At the r²SCAN level, the 121Sb Mössbauer spectrum of BaSrYSbO₆ (P222, orthorhombic) shows an isomer shift against InSb (Sb) of 8.44 mm/s, a quadrupole coupling (Sb) of -0.17 mm/s, a field gradient Vzz (Sb) of 0.40 ×10²¹ V/m² and a field gradient's asymmetry (Sb) of 0.68.